DFT results

Formula	Space group	Case	expt.	Theory	Remark	Result
FeTaGe	P6₃mc	(11-20) surface, 4.1 Å thin film	-	PBEsol	-	workfunction 4.56 eV
LaBa₂O₃	Immm	(0 0 1) surface, 11.5 Å thin film	-	r2SCAN	-	average nearest-neighbor distance ⟨d_NN⟩ 2.524 Å; extent of the slab's atomic coordinates along the surface normal 9.850 Å; separation of the closest pair of atoms 2.338 Å
L12 trinickel aluminide	-	substitutional germanium impurity at the aluminum site, dopant: Ge, 11.1%	-	PBEsol	-	a-axis lattice constant 3.520 Å; ⟨d_NN⟩ (dopant site, 12-fold coordination) 2.484 Å; change in average atomic volume 0.058 %
LuTaO₄ (lutetium orthotantalate)	I4₁/a	-	-	revTPSS	doubtful: it includes the strain energy of another functional's geometry	formation energy per atom -3.22 eV atom⁻¹
Cu₂LiKBr₄	I222	-	-	PBEsol+D3(BJ)	-	reciprocal of the direction-averaged inverse hole effective mass 1.245 m0
AgTi₂	I4/mmm	substitutional iron impurity at the silver site, 1 out of 9	-	HSE06	-	average DOS within approximately ±0.4 eV of the Fermi level 0.420 states/eV per atom; DOS spin polarization near E_F -4.49 %; total spin magnetic moment of the cell 2.222 μB; largest single-site spin moment (m_max) 3.069 μB
W₅Ta	C2/m	neutral tungsten-on-tantalum antisite, supercell of 36 atoms, under tantalum-rich conditions	-	PBEsol	-	formation enthalpy 0.44 eV
hexagonal close-packed aluminium	-	(10-11) surface, 10.9 Å thin film	Al (phase not stated): work function = 4.3 eV (very clean surface, typical value)	HSEsol	-	workfunction 4.16 eV